{"compound": "ZrAu3", "space_group": "Pmmn", "system": "top-surface normal (001), J in the surface plane, J ⊥ [100], single crystal, p = 0, b > a setting", "method": "r2SCAN + a Boltzmann size-effect model", "remark": "not checked against measurements; its bulk resistivity comes from a calculation that missed its lab check", "resistivity at 295 K for a film thickness of 5 nm [micro-ohm cm]": 26.0, "resistivity at 295 K for a film thickness of 10 nm [micro-ohm cm]": 22.9, "resistivity at 295 K for a film thickness of 20 nm [micro-ohm cm]": 21.4}